First-principles data

r²SCAN run on La2YIn3Te6 in C2/m, (010) surface, 6.7 Å film finished: E_surf = 0.56 J/m^2
r2SCAN+SOC run on Ir5Ge7 in I4mm finished: DOS within ~0.4 eV of E_F = 0.370 states/eV per atom
HISS run on B2C2Sm in P4/mbm finished: calculated bandgap = 0.00 eV
B3LYP run on Cd6S5Se in Cm finished: calculated bandgap = 1.97 eV
OFR2 run on SnPt7Al4 in Cm, far pair finished: DOS within ~0.4 eV of E_F = 0.349 states/eV per atom
HSE06+D3 run on In3Ga3SeTe5 in Cm, sheet, 2 layers (remark: doubtful) finished: VBM depth below vacuum = 5.35 eV
r²SCAN run on CaZn2Sn2 in P4/nmm, neutral Sn-on-Ca antisite, 30-atom cell, from the pure elements finished: energy of formation = 2.87 eV
vdW-DF-C09 run on Y8CoIr3Pd2 in Pm (remark: doubtful: it includes the strain energy of another functional's geometry) finished: alloy formation enthalpy from the R-3m parent compounds Y4Ir2Pd and Y4Co2Pd = 2.390 meV per atom
HSE run on intermetallic TiTaWRu in P4mm, (1 1 0)-oriented surface, thickness t = 4.4 Å finished: DOS within ~0.2 eV of E_F = 0.903 states/eV per atom
PBEsol+DMFT run on wurtz-stannite Ag2CdS4Si, chromium dopant on a cadmium site, 1 of 4 replaced finished: largest long-lived d-shell local moment in the paramagnetic state = 3.949 Bohr magnetons, maximum equal-time d-shell moment = 4.024 Bohr magnetons
PET-OMAD-S (machine-learned potential) run on intermetallic TaMo3 in Fm-3m finished: volume = 15.8 Å3/atom
BEEF-vdW run on vanadium aluminum fluoride (V2AlF9) in P-3m1 finished: calculated largest energy gap near the Fermi level = 1.213 eV, calculated highest occupied to lowest unoccupied eigenvalue gap = 0.000 eV
HISS run on Ca6AuSb2 in P-62m, (10-10) surface, 21.3 Å film (remark: doubtful: it includes the strain energy of another functional's geometry) finished: E_surf = 0.54 J/m^2
PET-OMat-S (machine-learned potential) run on intermetallic RuNiGaAl in Pmmm, neutral nickel antisite on the aluminum site, 32-atom supercell, elemental reference states finished: energy of formation = 1.51 eV
PET-MAD-S 1.6 (machine-learned potential) run on As3GaIn3Sb in Pm finished: heat of formation = -0.23 eV/atom
r²SCAN run on lanthanum thallium sulfide (LaTl5S4) in C2/m, (1 1 0)-oriented surface, thickness t = 8.1 Å finished: mean NN distance = 2.775 Å, vertical distance between the film's topmost and bottommost nuclei = 7.404 Å, min. internuclear distance = 2.677 Å
r²SCAN run on manganese iron gallium carbide (Mn2FeGaC) in P2/m, nitrogen dopant on a carbon site, 1 of 6 replaced finished: substitution energy E_sub = -0.86 eV
mBJ run on Ag2Al2SSe3 in C2 finished: absorption edge at α = 10 μm⁻¹ = 3.786 eV, reflectance at 589 nm = 17.66 %, refractive index at a wavelength of 589 nm = 2.450, optical constant k at λ = 589 nm = 0.000, refractive index at a wavelength of 193 nm = 2.430, optical constant k at λ = 193 nm = 1.259
PET-MAD-S 1.6 (machine-learned potential) run on titanium niobium silicide (TiNbSi) in P-62m, (10-10)-oriented surface, thickness t = 5.9 Å finished: E_surf = 2.66 J/m^2
BEEF-vdW run on intermetallic PtIn5 in P21/m, (1 0 0)-oriented surface, thickness t = 12.5 Å finished: DOS within ~0.4 eV of E_F = 0.438 states/eV per atom
GGA-PBEsol run on barium nickel oxide (BaNiO2) in P3121 finished: incompressibility = 98 GPa
HSE run on intermetallic Co4Zn in I4/m, (1 1 0)-oriented surface, thickness t = 11.8 Å (remark: doubtful: the run may have ended in a false, metastable or unconverged electronic or spin state) finished: DOS within ~0.2 eV of E_F = 0.194 states/eV per atom, spin polarization ratio near the Fermi energy = 6.97 %, maximum site-projected spin moment = 2.150 Bohr magnetons
SevenNet-l3i5 (machine-learned potential) run on intermetallic YPd2Ga in Pnma, (1 0 0)-oriented surface, thickness t = 7.3 Å finished: E_surf = 1.21 J/m^2
HISS run on As3BrO6Pb2 in P21/m, sulfur dopant on a bromine site, 1 of 4 replaced (remark: doubtful) finished: calculated largest energy gap near the Fermi level = 2.320 eV
r2SCAN+SOC run on Ta3W2Mo2 in P-1, (010) surface, 6.0 Å film finished: DOS within ~0.2 eV of E_F = 1.215 states/eV per atom
SevenNet-l3i5 (machine-learned potential) run on intermetallic Ag3Sn4 in C2/m (remark: without LO-TO splitting) finished: ω_max(Γ) = 136 cm-1
r²SCAN run on intermetallic ZnInSn in F-43m, (1 1 0)-oriented surface, thickness t = 4.6 Å finished: mean NN distance = 2.812 Å, vertical distance between the film's topmost and bottommost nuclei = 2.630 Å, min. internuclear distance = 2.808 Å
GGA-PBEsol run on barium calcium arsenide (BaCaAs2) in P-6m2 finished: volume = 30.4 Å3/atom
PET-OMat-S (machine-learned potential) run on zirconium platinum arsenide (ZrPt5As) in P4/mmm, gallium dopant on an arsenic site, 1 of 4 replaced finished: substitution energy E_sub = -1.04 eV
mBEEF run on intermetallic NbFeNiGa in I-4m2, (1 0 0)-oriented surface, thickness t = 5.8 Å finished: DOS within ~0.2 eV of E_F = 0.967 states/eV per atom
GGA-PBEsol run on barium silicide (BaSi2) in P6/mmm, iron dopant on a silicon site, 1 of 24 replaced finished: DOS within ~0.4 eV of E_F = 0.493 states/eV per atom, spin polarization ratio near the Fermi energy = -6.21 %, total magnetization of the cell = 1.407 Bohr magnetons, maximum site-projected spin moment = 1.534 Bohr magnetons
GGA-PBEsol run on intermetallic Mg15Bi in P-6m2, indium dopant on a magnesium site (site 2 of 5), 1 of 30 replaced finished: DOS within ~0.4 eV of E_F = 0.439 states/eV per atom